Calculated properties

formula	space group	case	method	remark	result
Ir2Tb3Li	P-3m1, No. 164	-	DFT-r2SCAN	4f levels left out	calculated band gap 0.00 eV
RbBiC2O6	P21, No. 4	-	rev-vdW-DF2	-	magnetic moment 0.00 μB per atom
Au5Si3	P2/m, No. 10	-	DFT-r2SCAN	-	magnetic moment 0.00 μB per atom
Ca2Pb	Pnma	(101) surface	DFT-r2SCAN	-	surface energy 0.72 J/m²